Computed values

Formula & Symmetry & System & Method & Remark & Result \\
\hline
VMoTe4 & P2/m & - & DFT-PBE & doubtful: it includes the strain energy of another functional's geometry & E_form -0.18 eV atom⁻¹ \\
Ge2N2O & Cmc21 & -1.5% uniaxial strain along [001] & DFT (r2SCAN) & - & calculated Eg 3.39 eV \\
zinc-blende CdTe & F-43m & +1.5% biaxial strain in the (001) plane & DFT-PBEsol & - & lowest zone-center optical phonon frequency (negative if imaginary) 138.4 cm⁻¹ \\
ScAl3O6 & P-3m1 & at 12 GPa & hybrid DFT (HSE06) & - & calculated Eg 6.08 eV \\